DFT results

At the a mean-field microkinetic model on RPBE//rev-vdW-DF2 (worse than guessing on published processes) level, three-step thermal ALD of Mo on the Mo(321) surface with sequential MoO$_2$Cl$_2$, O$_2$ and H$_2$ exposures (doses: 10 Pa for 2 s then 100 Pa for 10 s then 100 Pa for 10 s, with 5 s purges) (remark: this model missed its lab check; every site acts as a step edge in the model; saturation is unsure, as dense layers rebuild the surface; no growth of Mo, with solid Mo4O11 favoured; that may be false, as this functional puts deposition too far uphill) shows a net GPC (Mo, 100 °C) of 0.00 atoms/nm², a net GPC (Mo, 200 °C) of 0.00 atoms/nm², a net GPC (Mo, 300 °C) of 0.00 atoms/nm² and a net GPC (Mo, 400 °C) of -0.0076 atoms/nm².